vdW-DF3-opt2 gives a neutral vacant indium site (VIn) (next to 2 As and 2 P) in In3PAsSb (P-4m2) (24-atom cell, from the pure elements) (remark: doubtful: it includes the strain energy of another functional's geometry) a formation enthalpy of 3.30 eV.
DFT-HSE06 predicts that MgCd3Zn2Te4S2 (Cm) has an enthalpy of formation of -0.71 eV per atom.